Computed values

monoclinic CaNa4P6O18 (C2/c, #15) was studied in DFT (r2SCAN), where its electron effective mass mn* (density of states) equals 0.52 m₀, its NC (300 K) equals 9.5e+18 cm⁻³, its energy of the next conduction band above the lowest one equals 0.65 eV, its hole mass equals 17 m₀, its hole DOS effective mass equals 11 m₀ and its effective density of states for holes at room temperature equals 8.8e+20 cm⁻³.

triclinic francium neptunium oxide (FrNp2O6) (P-1, #2) was studied in DFT (r2SCAN), where its electron effective mass mn* (density of states) equals 5.3 m₀, its NC (300 K) equals 3e+20 cm⁻³, its separation between the lowest conduction band and the next one of the same spin equals 0.02 eV, its E_CBM(opposite spin) − E_CBM equals 0.05 eV, its hole mass equals 23 m₀ and its hole DOS effective mass equals 12 m₀.